Computed values

Crystal  Symmetry  Case  Functional  Remark  Result
c-Si  -  substitutional Se dopant paired with a substitutional Te dopant (Se(Si)–Te(Si)), charge +1, spin 1/2, about C3v symmetry, nucleus: Si with 4 Si at 2.36 Å, 5.81 Å from the atom with the most spin, mean of 6 alike  r2SCAN on HSE06 geometries  probably depends on the cell's size; sensitive to the k-mesh  net spin on the atom (in its Voronoi cell) 0.008 electrons
β-Si3N4(0001) surface with 6.0 NH2/nm² and 6.0 NH/nm²  -  reaction Ta-N-H* + TaCl5 → Ta-N-TaCl4* + HCl (next cycle's ligand exchange; following N-H* + TaCl5 → N-TaCl4* + HCl and then N-TaCl4* + NH3 → N-TaCl3(NH2)* + HCl and then N-TaCl3(NH2)* + NH3 → N-TaCl2(NH2)2* + HCl and then N-TaCl2(NH2)2* + NH3 → N-TaCl(NH2)3* + HCl and then N-TaCl(NH2)3* + NH3 → N-Ta(NH2)4* + HCl; the grafted Ta is bonded to one NH of the surface), calculated in a cell of 1.50 square nanometers  HSE06-D3(BJ)//r2SCAN+rVV10 with a ωB97M-V cluster correction  r2SCAN+rVV10 missed its lab check on barriers; a lower path may exist; the saddle may be that of another motion  activation barrier (from the adsorbed state) 0.63 eV; transition-state energy (relative to the separated reactants) -1.63 eV; reverse barrier (from an intermediate) 0.25 eV; overall barrier (largest rise from any state to a later one, desorption included) 0.99 eV
CO2* on CO-precovered Ir(111), 7.8 CO nm⁻²  -  1.03 nm² of surface per periodic cell  rev-vdW-DF2  this method missed its lab check on clean surfaces  adsorption energy (negative if bound) -0.16 eV; change in adsorption energy from the clean surface (positive if weaker) 0.01 eV
m-HfO2  -  Si substituting for Hf paired with Ti substituting for Hf (Si(Hf)–Ti(Hf)), charge -1, C1 symmetry, local vibrational mode: the highest of 3, mainly a stretch of O-Si  DFT-r2SCAN  its lab check passed, but had no case like this  isotope shift of the harmonic wavenumber (³⁰Si in place of ²⁸Si at the defect's Si) -9.7 cm-1; isotope shift of the harmonic wavenumber (¹⁸O in place of ¹⁶O at an O 1.64 Å from the defect's Si) -13.5 cm-1
a-GaZnO (Ga:Zn = 1:5)  -  O atom (bonded to 1 Ga and 2 Zn; 2.85 Å from the defect) at an O vacancy (charge +2; the missing O was bonded to 4 Zn; nearest metals Zn at 2.1 Å, Zn at 2.4 Å, Zn at 2.6 Å, Zn at 3.0 Å and Ga at 3.2 Å)  DFT-r2SCAN  not checked against measurements; a learned potential made the glass; includes a lasting rearrangement of the glass; without the cell's charged background, about 0.2 eV higher per unit of positive charge; with the core hole its sign may differ  initial-state O 1s binding-energy shift (relative to its element's mean in the defect-free film) 0.63 eV; initial-state O 1s binding-energy shift (relative to the same atom without the defect) 0.37 eV
BN  #194  cleavage along the (10-10) plane, layered hexagonal structure, cut between atomic planes 1.44 Å apart, with B and N outermost on both sides, reconstructed in a cell of 2.50 × 13.05 Å  r2SCAN+rVV10  not checked against measurements; the clean faces are a reconstruction, which may need heat to form; may depend on the slab's thickness; the slab may have begun to change phase, so it may depend on the thickness  relaxed work of separation (both faces together, for the lowest structure found in r2SCAN+rVV10) 3.65 J/m²
rhombohedral barium titanate  -  potassium substitutional on titanium  DD-RSH-CAM  -  transition level above valence band (-1/-3) 2.02 eV; transition level below conduction band (-1/-3) 3.17 eV
gaseous AsCl2(hmds)  -  name: (bis(trimethylsilyl)amino)dichloroarsine  binary-encounter-Bethe (BEB) theory on G0W0 levels//ωB97X-D3(BJ)  not checked against measurements  electron energy at the peak of the ionization cross section 68 eV